r²SCAN+rVV10 gives the tin monoxide (001)/ceria(110) interface a work of interfacial separation of 0.425 J/m^2, a closest atomic contact across the interface of 3.39 angstrom and an interface dipole of 0.0805 eV. r²SCAN+rVV10 gives the calcium telluride (100)/Te2SO7(010) interface a work of interfacial separation of 0.292 J/m^2, a closest atomic contact across the interface of 2.38 angstrom and an interface dipole of 0.0869 eV. r²SCAN+rVV10 gives the Zr3GeO8(101)/dicalcium silicate (010) interface a work of interfacial separation of 2.24 J/m^2, a closest atomic contact across the interface of 2.02 angstrom and an interface dipole of 0.991 eV. r²SCAN+rVV10 gives Pm-3m Ti3InN(110) on Cmcm LaRh(010) a work of interfacial separation of 2.85 J/m^2, a closest atomic contact across the interface of 2.51 angstrom and a contact potential difference V_CPD of 0.564 eV. r²SCAN+rVV10 gives Fm-3m Au(111) on P-4m2 CdZnTe2(100) [zincblende (110)] (remark: this method failed a lab check: work of separation) a work of interfacial separation of 0.924 J/m^2. r²SCAN+rVV10 gives the copper indium sulfide (101)/MgAl2C2(10-11) interface a work of interfacial separation of 0.907 J/m^2, a closest atomic contact across the interface of 1.90 angstrom and an interface dipole of 1.07 eV. r²SCAN+rVV10 predicts that the strontium hafnate (010)/strontium titanate (100) interface has a work of interfacial separation of 3.04 J/m^2, a closest atomic contact across the interface of 1.95 angstrom and an interface dipole of -2.71 eV. r²SCAN+rVV10 predicts that the scandium arsenide (100)/barium oxide (100) interface (remark: this method failed a lab check: work of separation) has a work of interfacial separation of 1.11 J/m^2. r²SCAN+rVV10 predicts that the tin sesquisulfide (001)/hexagonal silicon nitride (10-10) interface has a work of interfacial separation of 0.782 J/m^2, a closest atomic contact across the interface of 2.16 angstrom and an interface dipole of -0.221 eV. r²SCAN+rVV10 gives the LaMg3(100)/potassium niobate (100) interface (remark: this method failed a lab check: work of separation) a work of interfacial separation of 0.966 J/m^2. r²SCAN+rVV10 gives the Sr4P2O(001)/platinum(II) sulfide (001) interface, lattice match 2 a work of interfacial separation of 1.26 J/m^2, a closest atomic contact across the interface of 2.19 angstrom and an interface dipole of -3.04 eV. r²SCAN+rVV10 predicts that the aluminum(100)/AgScSe2(10-12) interface (remark: this method failed a lab check: work of separation) has a work of interfacial separation of 0.950 J/m^2. r²SCAN+rVV10 predicts that the indium fluoride (01-12)/Ga2AsP(100) [zincblende (110)] interface has a work of interfacial separation of 0.823 J/m^2, a closest atomic contact across the interface of 1.90 angstrom and an interface dipole of 0.224 eV. r²SCAN+rVV10 predicts that the AlGaAs2(100) [zincblende (110)]/rhombohedral barium titanate (11-20) interface has a work of interfacial separation of 1.66 J/m^2, a closest atomic contact across the interface of 1.81 angstrom and an interface dipole of 1.88 eV. r²SCAN+rVV10 gives the nickel monosilicide (011)/SrCaSn(101) interface (remark: this method failed a lab check: work of separation) a work of interfacial separation of 1.93 J/m^2. r²SCAN+rVV10 gives the tetrapalladium sulfide (100)/cubic gallium nitride (110) interface (remark: this method failed a lab check: work of separation) a work of interfacial separation of 2.24 J/m^2.